According to r²SCAN, monoclinic InBeTlF$_{4}$ (space group P2$_{1}$/m, no. 11) has a n(In 5p) per atom summed over filled states of 0.7, a centroid of the occupied In 5p PDOS (E$_{VBM}$ = 0) of -4.14 eV, a n(F 2p) per atom summed over filled states of 5.6 and a centroid of the occupied F 2p PDOS (E$_{VBM}$ = 0) of -5.62 eV.

According to r²SCAN, orthorhombic RhTi$_{3}$ (space group Cmcm, no. 63) has a n(Ti 3d) per atom summed over filled states of 2.9, a band center ε_3d − E$_{F}$ of occupied Ti states of -1.67 eV, a n(Rh 4d) per atom summed over filled states of 8.3 and a band center ε_4d − E$_{F}$ of occupied Rh states of -3.39 eV.

According to r²SCAN+rVV10, monoclinic C$_{6}$H$_{8}$Cl$_{3}$NO (space group P2$_{1}$/c, no. 14) has a n(C 2p) per atom summed over filled states of 2.7, a centroid of the occupied C 2p PDOS (E$_{VBM}$ = 0) of -5.01 eV, a n(H 1s) per atom summed over filled states of 0.5, a centroid of the occupied H 1s PDOS (E$_{VBM}$ = 0) of -6.73 eV, a n(O 2p) per atom summed over filled states of 5.0 and a centroid of the occupied O 2p PDOS (E$_{VBM}$ = 0) of -4.25 eV.

According to r²SCAN, tetragonal Al$_{3}$Pt$_{4}$PdY$_{2}$ (space group P-4m2, no. 115) has a n(Al 3p) per atom summed over filled states of 2.2 and a band center ε_3p − E$_{F}$ of occupied Al states of -3.64 eV.

According to r²SCAN+rVV10, Sc3AsTe3 (space group P63/m) has a n(Te 5s) per atom summed over filled states of 1.8, a band center ε_5s − E$_{F}$ of occupied Te states of -11.10 eV, a n(Te 5p) per atom summed over filled states of 4.6 and a band center ε_5p − E$_{F}$ of occupied Te states of -2.65 eV.

At the r²SCAN level, Gd2YMg3Rh2Cu (space group Amm2) shows a n(Gd 5d) per atom summed over filled states of 2.3, a band center ε_5d − E$_{F}$ of occupied Gd states of -2.10 eV, a n(Gd 4f) per atom summed over filled states of 7.0, a band center ε_4f − E$_{F}$ of occupied Gd states of -5.28 eV, a n(Y 4d) per atom summed over filled states of 2.2 and a band center ε_4d − E$_{F}$ of occupied Y states of -2.03 eV.

At the r²SCAN+rVV10 level, orthorhombic K$_{2}$CsBSe$_{3}$ (space group Pmmn, no. 59) shows a n(Cs 5p) per atom summed over filled states of 6.0, a centroid of the occupied Cs 5p PDOS (E$_{VBM}$ = 0) of -8.59 eV, a n(K 3p) per atom summed over filled states of 6.0, a centroid of the occupied K 3p PDOS (E$_{VBM}$ = 0) of -13.76 eV, a n(B 2p) per atom summed over filled states of 2.3 and a n(Se 4p) per atom summed over filled states of 4.9.

At the r²SCAN level, Sr3Ir2O7 (space group P2/c) shows a n(Ir 5d) per atom summed over filled states of 6.7, a centroid of the occupied Ir 5d PDOS (E$_{VBM}$ = 0) of -3.72 eV, a n(O 2p) per atom summed over filled states of 5.1 and a centroid of the occupied O 2p PDOS (E$_{VBM}$ = 0) of -4.09 eV.